Simulation summary

We ran r2SCAN+rVV10 with HSE06 band edges on a D8m W5Si3(101) contact to orthorhombic SnWO4(010) (remark: this method failed a lab check: a barrier's change between two metals on one substrate) and found that its Schottky barrier to the conduction band is 0.14 eV and its Schottky barrier to the valence band is 1.64 eV.
We ran r2SCAN on a crystalline Ta3HfC4/a-ZrO2 stack, with 2 interfacial O atoms per nm² (remark: a learned potential made the glass; this method failed its lab check) and found that its effective work function (EWF) is 4.345 eV.
When C2/c Ta6S(10-1) on Pca21 HfO2(100) is calculated with r2SCAN+rVV10 with HSE06 band edges (remark: this method failed a lab check: a barrier's change between two metals on one substrate), the Schottky barrier to the conduction band is 1.54 eV and the Schottky barrier to the valence band is 4.50 eV.
We ran r2SCAN+rVV10 with HSE06 band edges on tetragonal BaTiO3(110) on a monoclinic HfS3(001) substrate and found that its valence-band edge of the film above that of the substrate is -0.15 eV and its conduction-band edge of the film above that of the substrate is 1.20 eV.